| crystal | case | functional | remark | result |
|---|---|---|---|---|
| substrate-free HfO2 film 6 cation layers thick, cut parallel to the (001) plane of the antipolar Pbca crystal | 2 adsorbed HF per face per 52 Å² surface unit cell, indices based on a 10.0 × 5.2 × 5.0 Å unit cell | LDA on r²SCAN+rVV10 geometries | not checked against measurements; sensitive to the arrangement of H | abs. face-to-face vacuum-level offset 0.00 eV |
| t-Hf0.5Zr0.5O2 (101) slab in vacuum (P42/nmc, 5 cation layers) | indexed using lattice parameters 3.6, 3.6 and 5.2 Å, alternating planes of hafnium and zirconium, uptake of 1 NH3 per 45 Å² cell on each face | r²SCAN on r²SCAN+rVV10 geometries | not checked against measurements; it may have no barrier to the lower form; sensitive to the arrangement of H; only metastable | abs. face-to-face vacuum-level offset 0.20 eV |
| a free-standing (100) film of 6 cation layers cut from β (C2/m) Ga2O3 | indexed on a 12.2 × 3.0 × 5.8 Å cell, 2×1 cell, with 2 H2O taken up on each face per 35 Å² cell | LDA on r²SCAN+rVV10 geometries | not checked against measurements; sensitive to the arrangement of H | abs. face-to-face vacuum-level offset 0.28 eV |
| a free-standing (110) film of 8 cation layers cut from monoclinic (P21/c) ZrO2 | with 3 × (O replaced by NH) on each face per 39 Å² cell | r²SCAN on r²SCAN+rVV10 geometries | not checked against measurements; sensitive to the arrangement of H | abs. face-to-face vacuum-level offset 0.00 eV |
| 6-cation-layer free-standing (100) slab of α-PbO2-structured SnO2 (Pbcn) | 2 adsorbed HF per face per 30 Å² surface unit cell, indices based on a 4.7 × 5.7 × 5.2 Å unit cell | r²SCAN+rVV10 | not checked against measurements; sensitive to the arrangement of H | abs. face-to-face vacuum-level offset 0.00 eV; change in ionization potential relative to the bare film (from the bulk VBM, averaged over both surfaces) -0.30 eV |
| free-standing fluorite (Fm-3m) CeO2(100) slab with 6 cation layers | NH3 uptake: 1 per 29 Å² per face | LDA on r²SCAN+rVV10 geometries | not checked against measurements; sensitive to the arrangement of H | abs. face-to-face vacuum-level offset 0.00 eV |
| substrate-free TiO2 film (tetragonal rutile, P42/mnm) with (001) orientation and 10 layers of cations | (2×2) surface cell, 4 × (O → NH) substitution per face per 84 Å² | r²SCAN+rVV10 | not checked against measurements; sensitive to the arrangement of H | abs. face-to-face vacuum-level offset 0.02 eV; change in ionization potential relative to the bare film (from the bulk VBM, averaged over both surfaces) -0.33 eV |
| a free-standing (11-20) film of 6 cation layers cut from α (corundum, R-3c) Al2O3 | indexed on a 4.8 × 4.8 × 13.0 Å cell, with 2 HCl taken up on each face per 36 Å² cell | r²SCAN on r²SCAN+rVV10 geometries | not checked against measurements; sensitive to the arrangement of H | abs. face-to-face vacuum-level offset 0.01 eV |
| substrate-free GeO2 film (tetragonal rutile, P42/mnm) with (101) orientation and 6 layers of cations | 2 by 1 cell, each surface having taken up 5 H2O for every 46 Å² | PBEsol on r²SCAN+rVV10 geometries | not checked against measurements; some molecules are loosely bound and turn easily; sensitive to the arrangement of H | abs. face-to-face vacuum-level offset 0.00 eV |